Crystal & Space group & Theory & ΔEf [eV per atom] \\
\hline
ScAl(BO3)2 & R-3 & DFT (r2SCAN) & -3.12 \\